First-principles data

* NH₂/NH-terminated amorphous Si₃N₄ (4.3 NH₂/nm², 4.3 NH/nm²), reaction [C2F3O2]* + Hf(NMe2)4 → NMe2* + [C2F3O2]Hf(NMe2)3 (Hf(NMe2)4 = tetrakis(dimethylamido)hafnium) at a full inhibitor layer of CF3COOH (bound by CF3COOH + NH2* → C2O2F3* + NH3; 3.4 per nm²), 1.16 nm² of surface per supercell: r2SCAN+rVV10 (remark: an unconfirmed saddle; one patch of a glass that a learned potential made; the slab has a lower form) transition-state Bader charge of the reacting Si atom 3.05 e, transition-state Bader charge of the reacting O atom -1.39 e, transition-state Bader charge of the reacting Hf atom 2.39 e, transition-state Bader charge of the reacting N atom -1.18 e
* methylated amorphous SiO2 (a model of SiOCH), with 2.8 Si-CH3 and 1.4 OH per nm², reaction [C2H3O2]* + Ru(acac)3 → acac* + [C2H3O2]Ru(acac)2 (Ru(acac)3 = tris(acetylacetonato)ruthenium) at a full inhibitor layer of acetic acid (bound by AcOH + OH* → C2H3O2* + H2O; 0.7 per nm²), 1.45 nm² cell: r2SCAN+rVV10 (remark: an unconfirmed saddle; one patch of a glass that a learned potential made; the slab may have a lower form) transition-state Bader charge of the reacting Si atom 3.34 e, transition-state Bader charge of the reacting Ru atom 1.69 e